Nb<sub>2</sub>SrBa<sub>3</sub>O<sub>9</sub> in P6<sub>3</sub>/m | r2SCAN+rVV10 | formation energy -3.24 eV per atom
CuMgLaSb<sub>2</sub> in P3m1 | r2SCAN | formation energy -0.75 eV per atom
BaMgGeBi in I4/mmm | r2SCAN+rVV10 | formation energy -0.51 eV per atom
PrLiCs<sub>2</sub>Br<sub>6</sub> in Fm-3m | r2SCAN+rVV10 | formation energy -2.08 eV per atom
RbBSe<sub>3</sub> in P2<sub>1</sub>/c | r2SCAN+rVV10 | formation energy -0.67 eV per atom
Sm2Au2Cd in P4/mbm | r2SCAN | formation energy -0.81 eV per atom
BiLuI<sub>3</sub>Br<sub>3</sub> in R3 | r2SCAN+D4 | formation energy -1.25 eV per atom
Ba(N3)2 in I4/mmm | HSE06 | formation energy -0.09 eV per atom; vs experiment: Ba(N3)2 (P21/m): formation enthalpy -22.2 kJ/mol (298 K)
SnCsH<sub>3</sub> in Cm | r2SCAN+rVV10 | formation energy -0.14 eV per atom
Cd<sub>2</sub>MgSb<sub>2</sub> in P-3m1 | r2SCAN+rVV10 | formation energy -0.19 eV per atom
Y<sub>2</sub>CaH<sub>4</sub>O<sub>2</sub> in Imm2 | r2SCAN | formation energy -1.87 eV per atom
ZnLi<sub>4</sub>Si<sub>2</sub> in R-3m | r2SCAN+rVV10 | formation energy -0.27 eV per atom
BaTiGe3O9 in P-6c2 | r2SCAN | formation energy -2.40 eV per atom
KTlTe2 in P-6m2 | r2SCAN+rVV10 | formation energy -0.59 eV per atom
Sm4Mn3Sb2O6 in I4/mmm | r2SCAN | formation energy -2.49 eV per atom
IrTi<sub>2</sub> in I4/mmm | r2SCAN | formation energy -0.78 eV per atom